compound	theory	remark	thermodynamic threshold energy at 0 K [eV]
gas-phase dissociative ionization e⁻ + SnH2(OMe)2 → SnH(OMe)2 + H⁺ + 2 e⁻	ωB97M-V//ωB97X-D3(BJ)	not checked against measurements	16.53